DFT results

According to r²SCAN+U, NiRhF<sub>6</sub> (R-3) has an elastic constant C<sub>15</sub> of -2.1 GPa.

According to r²SCAN+rVV10, Sb<sub>3</sub>AsSe<sub>6</sub> (P2<sub>1</sub>/m) (remark: elastically unstable) has an elastic constant C<sub>11</sub> of 38.0 GPa, an elastic constant C<sub>12</sub> of 17.3 GPa, an elastic constant C<sub>13</sub> of 17.7 GPa, an elastic constant C<sub>22</sub> of 77.8 GPa, an elastic constant C<sub>23</sub> of 14.1 GPa and an elastic constant C<sub>33</sub> of 27.8 GPa.

At the r2SCAN meta-GGA level, Y<sub>3</sub>TaO<sub>7</sub> (P-1) shows an elastic constant C<sub>45</sub> of 11.8 GPa, an elastic constant C<sub>46</sub> of 0.1 GPa and an elastic constant C<sub>56</sub> of 4.3 GPa.

At the r²SCAN+rVV10 level, BaSrGeS<sub>4</sub> (P2<sub>1</sub>/m) shows an elastic constant C<sub>46</sub> of -3.7 GPa.

At the r2SCAN meta-GGA level, SrRhPdAl<sub>5</sub> (Imm2) shows an elastic constant C<sub>11</sub> of 123 GPa, an elastic constant C<sub>12</sub> of 56.7 GPa, an elastic constant C<sub>13</sub> of 48.8 GPa, an elastic constant C<sub>22</sub> of 155 GPa, an elastic constant C<sub>23</sub> of 60.3 GPa and an elastic constant C<sub>33</sub> of 118 GPa.

According to r2SCAN meta-GGA, Hf2TiIrAu2Al3 (Amm2) has an elastic constant C<sub>44</sub> of 66.5 GPa, an elastic constant C<sub>55</sub> of 96.3 GPa and an elastic constant C<sub>66</sub> of 105 GPa.

According to r²SCAN+rVV10, C4H10CdN6OS2 (P2/c) has an elastic constant C<sub>46</sub> of -1.1 GPa.

According to r2SCAN meta-GGA, V2AuAl (P4/mmm) has an elastic constant C<sub>11</sub> of 165 GPa, an elastic constant C<sub>12</sub> of 160 GPa, an elastic constant C<sub>13</sub> of 93.8 GPa, an elastic constant C<sub>33</sub> of 282 GPa, an elastic constant C<sub>44</sub> of 111 GPa and an elastic constant C<sub>66</sub> of 106 GPa.

At the r2SCAN meta-GGA level, Ba<sub>7</sub>Pt<sub>5</sub> (C2/m) shows an elastic constant C<sub>46</sub> of 1.0 GPa.

At the r2SCAN meta-GGA level, Zn2Pd3O8 (C2/m) shows an elastic constant C<sub>11</sub> of 175 GPa, an elastic constant C<sub>12</sub> of 82.5 GPa, an elastic constant C<sub>13</sub> of 130 GPa, an elastic constant C<sub>22</sub> of 289 GPa, an elastic constant C<sub>23</sub> of 109 GPa and an elastic constant C<sub>33</sub> of 272 GPa.

According to r²SCAN+rVV10, C<sub>22</sub>H<sub>18</sub>CoN<sub>2</sub>O<sub>10</sub> (P-1) has an elastic constant C<sub>24</sub> of -37.7 GPa, an elastic constant C<sub>25</sub> of 11.6 GPa, an elastic constant C<sub>26</sub> of -2.8 GPa, an elastic constant C<sub>34</sub> of -30.0 GPa, an elastic constant C<sub>35</sub> of 14.4 GPa and an elastic constant C<sub>36</sub> of 0.1 GPa.

According to r²SCAN+rVV10, RePCl<sub>9</sub> (P-1) has an elastic constant C<sub>45</sub> of 1.0 GPa, an elastic constant C<sub>46</sub> of 1.4 GPa and an elastic constant C<sub>56</sub> of 0.1 GPa.